Simulation summary

wurtzite SiGe (P6<sub>3</sub>mc, No. 186) was studied in PET-OMat-S (machine-learned potential), where its transverse elastic wave velocity in the polycrystal equals 3.702 km s⁻¹ and its θ<sub>D</sub> from the mean sound velocity equals 434.8 K.
orthorhombic InGa<sub>2</sub>N<sub>3</sub> (Imm2, No. 44) (external pressure of 1 GPa) was studied in DFT (PBEsol), where its bulk elastic modulus equals 172 GPa.
tetragonal Li<sub>2</sub>BiNbSe<sub>6</sub> (P4/m, No. 83) (external pressure of 0.5 GPa) was studied in CHGNet 0.3.0 (machine-learned potential), where its atomic volume equals 26.9 Å3/atom.
A 2D sheet of InGaSe<sub>3</sub> (in-plane uniaxial ε = -2%, ⊥ shortest lattice translation) was studied in DFT (PBE), where its E<sub>strained</sub> − E<sub>unstrained</sub> equals 2.394 meV atom⁻¹ and its in-plane uniaxial stress (+ tensile, − compressive) equals -1.349 N/m.